DFT results

When manganese mononitride (I4/mmm) is calculated with BEEF-vdW, the atomic volume is 9.1 A^3/atom.

When AgHg₃ (Pmm2) is calculated with r²SCAN, the average DOS within approximately ±0.2 eV of the Fermi level is 0.263 states/eV per atom and the mean carrier speed at the Fermi energy is 10.92 10⁵ m/s.

When Co₄Ir₃ (R3m) is calculated with LDA, the magnetic moment per atom is 0.87 μB/atom.

We ran HSE06 on KMgIrCl6 (P312) (on the lattice of RbMgIrCl6) and found that its reflectance (589 nm) is 8.418 %, its real refractive index (589 nm) is 1.817, its imaginary part of the refractive index at 589 nm is 0.000, its real refractive index (193 nm) is 2.298 and its imaginary part of the refractive index at 193 nm is 1.017.

When Mg₂N₄TaZr (Imma) (Imma order with 46% unlike pairs) is calculated with r²SCAN, the volumetric mass density is 7.177 g/cm^3, the mean nearest-neighbour distance is 2.183 Å, the a-axis length is 6.211 Å, the lattice constant b is 6.330 Å and the unit cell dimension c is 8.869 Å.

We ran TM on CoFe₃NiPt₅ (Pm) (remark: doubtful: it includes the strain energy of another functional's geometry) and found that its E_f is -0.19 eV atom⁻¹.

When Ag₂Se₂SiTe₂Zn (C2) (-2% uniaxial strain along [100]) is calculated with HSE06, the calculated electronic band gap is 1.22 eV.

We ran PBEsol on Ca2MgSi2Se7 (P-421m) and found that its median photon energy of the optical transitions is 5.276 eV.

We ran optB88-vdW on NbPdSi (Imma) and found that its average DOS within approximately ±0.2 eV of the Fermi level is 0.595 states/eV per atom.

We ran TPSS on Pb₂S₂SnTe (P3̄m1) (remark: doubtful: the gap is so narrow that the bands may be inverted) and found that its hole effective mass (harmonic mean over directions) is 0.096 mₑ.

We ran PET-OMat-S (machine-learned potential) on SnTi₃ (Pm3̄m) (-1.2% biaxial strain in the (110) plane) and found that its strain energy is 3.086 meV/atom and its mean in-plane stress (negative in compression) is -2.417 GPa.

We ran PBEsol on molybdenum(III) chloride (Pm3̄m) (at 0.5 GPa) and found that its real refractive index (193 nm) is 1.227.

We ran optB88-vdW on BInN₂ (R3m) and found that its minimum optical phonon frequency ω_min at the Γ point (imaginary modes negative) is 140.6 cm⁻¹.

We ran HSE06+D3 on AsCCl (I4mm) (at 1.5 GPa) and found that its a-axis length is 5.053 Å, its unit cell dimension c is 6.736 Å, its volumetric mass density is 2.364 g/cm^3, its mean nearest-neighbour distance is 1.627 Å and its avg. 1NN shell distance (As site) is 1.651 Å.

We ran HSE06 on Al₂Co₃Pt₃ (Pmmm) (remark: doubtful: it includes the strain energy of another functional's geometry) and found that its E_f is -0.72 eV atom⁻¹.

When Mg3GaSn4 (Pmmm) (+1% biaxial strain in the (001) plane) is calculated with PBEsol, the calculated electronic band gap is 0.00 eV.

We ran HSE06 on ordered Mg₀.₅Zn₀.₅LaAl (Immm) and found that its Debye temperature from elastic constants is 298.5 K.

When B₄Ni (R3̄m) (+0.8% biaxial strain in the (0001) plane) is calculated with r²SCAN, the atomic volume is 7.4 A^3/atom.

When Cu₆Fe₂S₈Sn (P4̄m2) is calculated with HSE06 (remark: not the ground state), the calculated electronic band gap is 0.00 eV.

When Al2PAs (Pmn21) (+2.4% uniaxial strain along [010], other dimensions held) is calculated with PBEsol, the hole effective mass (harmonic mean over directions) is 0.355 mₑ, the strain energy is 5.198 meV/atom and the σ (uniaxial, tension positive) is 3.233 GPa.

We ran PET-OMat-S (machine-learned potential) on ordered Ge₀.₂₅Si₀.₇₅ (P3m1) and found that its atomic volume is 21.1 A^3/atom.

We ran PBEsol on ordered Cd₀.₈₇₅Hg₀.₁₂₅S₀.₈₇₅Se₀.₁₂₅ (R3m) (+1% uniaxial strain along [0001]) and found that its atomic volume is 25.4 A^3/atom.

We ran r²SCAN+D3(BJ) on Al₂GeMgO₆ (P3̄m1) and found that its hole effective mass (harmonic mean over directions) is 1.268 mₑ and its median photon energy of the optical transitions is 11.31 eV.

We ran optB88-vdW on ordered In₀.₆₂₅Ga₀.₃₇₅As (Pm) (remark: doubtful: it includes the strain energy of another functional's geometry) and found that its E_f is -0.25 eV atom⁻¹.